Simulation summary

When Hf on Si's site in MoSi2 [I4/mmm] is calculated with r²SCAN (remark: not checked against measurements), the ΔE$_f$ relative to the most stable Hf site (Mo-rich limit set by E$_f$ = 0 for a native defect) is 0.00 eV, the ΔE$_f$ relative to the most stable Hf site (Si-rich limit set by E$_f$ = 0 for a native defect) is 5.69 eV and the formation energy above that of the most favorable Hf site, for chemical potentials at the middle of their allowed range is 1.26 eV.

We ran harmonic transition-state theory on RPBE//rev-vdW-DF2 on the transfer of one hydrogen atom from adsorbed Mo(NH$_3$)(PF$_3$)$_2$ to the Mo/N-terminated β-Mo$_2$N(001) surface to leave adsorbed Mo(NH$_2$)(PF$_3$)$_2$ and found that its 200 °C forward rate constant, log10(k/s⁻¹) is 5.8, its 300 °C forward rate constant, log10(k/s⁻¹) is 7.0, its 400 °C forward rate constant, log10(k/s⁻¹) is 7.9 and its 300 °C reverse rate constant per site at unit coverages, log10(k/s⁻¹) is 2.4.

We ran HSE06 on charge-compensated Al/Si co-doped polar orthorhombic HfO$_2$ (Pca2_1) with Al on 12.5% and Si on 6.25% of cation sites and vacancies on 3.12% of O sites (stress-free, one quasi-random Hf26Al4Si2O62 cell) (remark: not checked against measurements; the polar phase is strongly distorted) and found that its a is 5.253 angstrom, its lattice constant b is 4.991 angstrom and its unit-cell parameter c is 5.026 angstrom.

We ran ωB97M-V//r²SCAN+rVV10 on tricarbonyl(trimethylenemethane)ruthenium adsorbed on amorphous WO3 with 4.1 OH per nm² (a model of tungsten's native oxide) (1.46 nm² cell) (remark: not checked against measurements; one patch of a glass that a learned potential made) and found that its molecular adsorption energy, E(surface + molecule) − E(surface) − E(molecule) is -0.74 eV.

We ran r²SCAN on r²SCAN+rVV10 geometries on an N atom (bonded to 2 C and Si, and to Ti of the surface) of intact adsorbed SiMe3(NMe2) on pristine TiN(100) (coverage 0.86 per nm²) and found that its ground-state q$_{Bader}$(N) is -1.47 e.

When the reaction Rh(acac)(cod)* + O* → Rh(CH3C(O)CHC(CH2)O)(cod)* + OH* on Rh(211) (acac: acetylacetonate, cod: 1,5-cyclooctadiene) is calculated with harmonic transition-state theory on rev-vdW-DF2 (remark: this method missed its lab check on barriers), the log10 k$_{fwd}$ (s⁻¹ per site, unit coverages) at 200 °C is 3.6, the log10 k$_{fwd}$ (s⁻¹ per site, unit coverages) at 300 °C is 5.2, the log10 k$_{fwd}$ (s⁻¹ per site, unit coverages) at 400 °C is 6.3 and the 300 °C reverse rate constant per site at unit coverages, log10(k/s⁻¹) is -5.7.

When CCHCHCHCC adsorbed on Mo(111) is calculated with RPBE//rev-vdW-DF2 (remark: the same calculation in rev-vdW-DF2 missed its lab check), the formation energy w.r.t. CH$_4$(g) + H$_2$(g) is 6.78 eV.

When an O atom (bonded to 2 In and 1 Ga; 3.22 Å from the defect) at an O vacancy (charge +2; the missing O was bonded to 2 In and 1 Ga; nearest metals In at 2.5 Å, In at 2.6 Å, Ga at 2.6 Å, Ga at 3.2 Å and Zn at 3.2 Å) in InGaZnO$_4$ (amorphous, quench rate = 3 K/ps) is calculated with LAK on r²SCAN geometries (remark: such values missed their lab check; a learned potential made the glass), the ¹⁷O QCC (C_Q) is 4.57 MHz.

When an O atom (bonded to 1 In and 3 Zn at 1.94 to 2.08 Å) in amorphous In-Ga-Zn oxide (In:Ga:Zn = 5:1:6) (defect-free, quenched sample 3) is calculated with HSE06 on r²SCAN geometries (remark: such values missed their lab check; a learned potential made the glass), the ¹⁷O QCC (C_Q) is -2.03 MHz.

When O-decorated Σ5 (210)[001] symmetric tilt GB in face-centred cubic Ir (interstitial, 3.03 solute atoms per nm²) is calculated with r²SCAN + Landauer transport (remark: this method missed its lab check on pure metals' clean boundaries; the solute changed the boundary's structure), the ΔRA relative to the clean boundary is 0.212 fΩ m², the area-normalized resistance is 0.670 fΩ m², the average reflection probability R is 57.8 % and the area-normalised Landauer conductance, G/A is 0.8638 ×10¹⁵ S/m².

When the etch step (*Si)3Si• + COF2(g) → (*Si)3SiF + COF(g) (the dangling bond taking F from COF2) on Si(111), with one H on each top Si atom (1.15 nm² cell) is calculated with r²SCAN+rVV10 (remark: its k-points omit Γ, so the gap may be too wide), the lowest unoccupied eigenvalue of the reacted slab, referenced to the vacuum level, with no gas-phase products present is -3.83 eV.

We ran rev-vdW-DF2 on the reaction Ti(N(CH3)2)4(g) + 3 Al(CH3)3(g) + 5/2 H2(g) → Al3Ti(s) + 4 CH3NCH2(g) + 9 CH4(g) (remark: this method missed its lab check, putting depositions too far uphill) and found that its ΔE$_{rxn}$ (electronic) is -1.02 eV, its thermodynamic driving force as ΔG of reaction at 200 °C, each gas at 1 bar is -4.26 eV, its thermodynamic driving force as ΔG of reaction at 300 °C, each gas at 1 bar is -4.95 eV and its thermodynamic driving force as ΔG of reaction at 400 °C, each gas at 1 bar is -5.62 eV.

When a Zn atom (bonded to 4 O at 1.96 to 2.02 Å) in amorphous In-Zn mixed oxide with a molar In-to-Zn ratio of 1:3 (defect-free, quenched sample 4) is calculated with r²SCAN (remark: such values missed their lab check; a learned potential made the glass), the ⁶⁷Zn quadrupole coupling constant (C_Q) is 11.7 MHz and the electric field gradient asymmetry parameter is 0.63.

We ran PBE0-D3(BJ) on the gas-phase reaction Be(OMe)2 → BeH(OMe) + HCHO and found that its magnitude of the imaginary vibrational frequency at the first-order saddle point is 423 1/cm, its R$_{TS}$(C-H) for bond breaking is 2.288 angstrom, its R$_{TS}$(Be-O) for bond breaking is 1.746 angstrom and its R$_{TS}$(Be-H) for bond formation is 1.391 angstrom.

We ran binary-encounter-Bethe (BEB) theory on Hartree-Fock orbitals with an ωB97M-V threshold on gaseous P(SH)2 (name: bis(sulfanyl)phosphorus) (remark: not checked against measurements) and found that its total electron-impact ionization cross section at 50 eV is 11.5 Å², its total electron-impact ionization cross section at 70 eV is 11.5 Å², its total electron-impact ionization cross section at 100 eV is 10.7 Å², its total electron-impact ionization cross section at 200 eV is 7.90 Å², its total electron-impact ionization cross section at 500 eV is 4.38 Å² and its total electron-impact ionization cross section at 1000 eV is 2.59 Å².

When the reaction OH(surface) + 1/2 F2(g) → F(surface) + 1/2 O2(g) + 1/2 H2(g) on OH-covered m-HfO$_2$($\bar{1}$11) with 2.3 nm⁻² on-top and 2.3 nm⁻² bridge-bonded OH, after one-for-one F-for-OH exchange of 0.8 OH nm⁻² (1.31 nm² cell) is calculated with r²SCAN+rVV10 (remark: not checked against measurements), the average reaction energy from zero to this coverage is -0.92 eV.

When Si–O hydrolysis (cluster: Si(OSiH$_3$)$_3$-OSiH$_3$, model for: SiO$_2$, reagent and solvent: water) (3 further explicit waters, in pure water, associative path) is calculated with ωB97M-V/SMD//B3LYP-D4 (remark: this method missed its lab check; in ωB97M-V/SMD it lies below a neighboring minimum, so is no barrier from that side), the ΔG‡(TS1) vs. separated reactants (Si–O formation, 25 °C) is 58.3 kJ mol⁻¹, the ΔG of TS2 vs. separated reactants (H transfer, 25 °C) is 83.6 kJ mol⁻¹ and the Gibbs energy ΔG at 25 °C of transition state 3 (silicon–oxygen bond cleavage accompanied by hydrogen transfer) referenced to infinitely separated reactants is 80.2 kJ mol⁻¹.

We ran LAK on r²SCAN geometries on an In atom (bonded to 5 O; 2.58 Å from the defect) at interstitial H (charge +1; as a hydroxyl; nearest metals Ga at 2.5 Å, In at 2.6 Å, In at 2.6 Å, In at 2.9 Å and In at 2.9 Å) in amorphous In-Ga mixed oxide with a molar In-to-Ga ratio of 1:2 (remark: such values missed their lab check, which had only other elements; a learned potential made the glass; includes a lasting rearrangement of the glass) and found that its QCC C_Q for In-115 is -334 MHz.

We ran r²SCAN on the silicon vacancy (V$_{\mathrm{Si}}$) in hafnon (HfSiO$_4$) (net spin 1 μB at charge -3 and 0 μB at charge -4, in a metastable form at charge -3) (remark: one charge is never the lowest (negative U); an unsure charge correction; such barriers missed their lab check, and real ones can be far lower) and found that its hole capture barrier from Marcus theory (initial charge state -4) is 0.47 eV.

We ran ωB97M-V//ωB97X-D3(BJ) on gaseous GaH2(NMe3) (name: dihydrido(trimethylamine)gallium) and found that its weight of Ga-centered 4p orbitals in the relaxed anion's excess-electron orbital is 58 %, its weight of Ga-centered 4s orbitals in the relaxed anion's excess-electron orbital is 25 %, its weight of H-centered 1s orbitals in the relaxed anion's excess-electron orbital is 15 % and its r.m.s. radius of the attached electron's orbital in the geometry-optimised anion is 2.1 angstrom.

When a free pair of neutral sulfur and yttrium atoms (lowest electronic state found, head-on collision, by centre-of-mass energy) is calculated with scalar-relativistic PBE0 (remark: not checked against measurements), the internuclear separation at closest approach for E = 1000 eV is 0.531 angstrom and the internuclear separation at closest approach for E = 3000 eV is 0.3569 angstrom.

We ran B2GP-PLYP-D3(BJ)//ωB97X-D3(BJ) on the gas-phase dissociation CF3CHFCF3 → CF3CHFCF2 + F (parent molecule: 1,1,1,2,3,3,3-heptafluoropropane) (remark: not checked against measurements) and found that its bond dissociation energy (BDE) at 0 K is 5.18 eV.

When Si solute in trigonal Ta$_2$N [P$\bar{3}$1m] (rich limits set by the pure elements or spontaneous vacancies, ignoring other compounds) is calculated with PBEsol on r²SCAN geometries (remark: not checked against measurements), the activation energy for interstitial diffusion at equilibrium under Ta-rich conditions, referenced to the most stable site is 4.20 eV and the activation energy for interstitial diffusion at equilibrium under N-rich conditions, referenced to the most stable site is 5.13 eV.

We ran HSE06 on a vacancy–silicon defect pair (V$_{\mathrm{O}}$–Si$_{\mathrm{Al}}$) in α-Al$_2$O$_3$ [R$\bar{3}$c] (charge -2, spin 1/2, about C1 symmetry, nucleus: Si with 1 O at 1.90 Å, part of the defect and with the most spin) (remark: the isotropic part lacks core polarization) and found that its isotropic hyperfine constant a(²⁹Si) is -763 MHz and its ²⁹Si dipolar hyperfine coupling T (A∥ = a$_{iso}$ + 2T) is -73.8 MHz.

We ran PBE0-D3(BJ)//ωB97X-D3(BJ) on the unimolecular decomposition of VOCl$_2$(g) to VOCl(g) and Cl(g) (remark: not checked against measurements) and found that its bond dissociation energy (BDE) at 0 K is 4.01 eV.

When the intermediate in the aqueous cleavage of the In-O bond of In(OH)2(H2O)-OGa(OH)2(H2O) (a cluster model of an oxide of In, Ga, Zn or Sn, such as IGZO or ITO) by F⁻ (3 further explicit waters, etchant at 1 mol/L, a path on which the metal first binds the new group; at this point: with the bond whole and a new group other than water on the metal) is calculated with ωB97M-V/SMD//B3LYP-D4, the Wiberg bond order between the central In and the leaving O is 0.29, the IAO-derived charge of the indium center is 1.57 e, the leaving O atom charge (IAO) is -0.86 e and the Wiberg bond index of the newly formed In–F bond is 0.42.

When the reaction SiH3N(CH3)2* → SiH2N(CH3)2* + H* on Ni/Si-terminated NiSi(111) is calculated with harmonic transition-state theory on rev-vdW-DF2 (remark: this method missed its lab check on barriers; the saddle has no imaginary mode on a rigid slab; it probably has a faster way to split; the saddle is mainly another motion than the bond's breaking), the 200 °C forward rate constant, log10(k/s⁻¹) is 11.5, the 300 °C forward rate constant, log10(k/s⁻¹) is 11.6, the 400 °C forward rate constant, log10(k/s⁻¹) is 11.7, the 300 °C reverse rate constant per site at unit coverages, log10(k/s⁻¹) is 1.8 and the log10 γ at 300 °C, γ = reaction probability per gas-surface collision is 0.0.

We ran r²SCAN + SOC + Boltzmann transport with a constant mean free path on orthorhombic La$_5$Ni$_6$In$_{11}$ [Cmmm] (r2SCAN structure, axes c < a < b) (remark: not checked against measurements) and found that its transverse orbital magnetoresistance ratio averaged over three axes for field times mean free path of 100 T nm is 2.8 %, its transverse orbital magnetoresistance ratio averaged over three axes for field times mean free path of 1000 T nm is 73 %, its relative resistivity change from orbital motion in a longitudinal magnetic field, averaged over three axes at Bℓ = 100 T nm is 1.3 % and its relative resistivity change from orbital motion in a longitudinal magnetic field, averaged over three axes at Bℓ = 1000 T nm is 26 %.

When one Ar atom in amorphous fluorinated silicon oxide (SiOF) with 7 at.% fluorine (simulation cell Si$_{36}$F$_8$O$_{68}$) is calculated with transition-state theory on r²SCAN+rVV10 (remark: not checked against measurements; the glass is a bond-switching model; uncertain by an order of magnitude or more; a real film may be far more permeable), the log₁₀[P/(mol m⁻¹ s⁻¹ Pa⁻¹)] for the dilute gas at 200 °C, 5-cell median is -21.0, the log₁₀[P/(mol m⁻¹ s⁻¹ Pa⁻¹)] for the dilute gas at 400 °C, 5-cell median is -18.9 and the log₁₀[P/(mol m⁻¹ s⁻¹ Pa⁻¹)] for the dilute gas at 900 °C, 5-cell median is -16.7.

When P-substituted Si$_3$Ge (P-4m2 host, 3.12% P occupancy of the Ge sites, 3.8×10²⁰ dopants per cm³) (ordered alloy, periodic array of neutral dopants, at the undoped r2SCAN lattice, no spin-orbit coupling) is calculated with TASK on r²SCAN geometries (remark: not checked against measurements), the energy of the conduction valley at 0.33 of the way from Γ to Z relative to the band edge (undoped host) is 0.254 eV and the change on doping in the energy of the conduction valley at 0.33 of the way from Γ to Z relative to the band edge is 0.028 eV.

When the electron-impact fragmentation of Rh(CO)(N$_2$) gas into the anion Rh(N$_2$)⁻ and the cation CO⁺ is calculated with CCSD(T)//ωB97X-D3(BJ) (remark: not checked against measurements; some of this molecule's thresholds have a large triples correction), the thermochemical onset at 0 K is 15.01 eV.

When the reaction Hf(NEtMe)4 → Hf(NEtMe)3* + NEtMe* (Hf(NEtMe)4 = tetrakis(ethylmethylamido)hafnium) at a full inhibitor layer of butanal (bound by butanal → C4H7O* + ½ H2; 4.0 per nm²), less one molecule per cell, on clean W(110) surface (1.48 nm² cell, gas at 10 Pa) is calculated with transition-state theory on rev-vdW-DF2//r²SCAN+rVV10 (remark: not checked against measurements; from a constrained structure, not a true saddle; the final products' energy is unknown; with estimated vibrations), the log10 of the site-normalized net reaction rate in s⁻¹ at 150 °C, with competing channels neglected is -40.0, the log10 of the site-normalized net reaction rate in s⁻¹ at 250 °C, with competing channels neglected is -33.7 and the log10 of the site-normalized net reaction rate in s⁻¹ at 350 °C, with competing channels neglected is -29.4.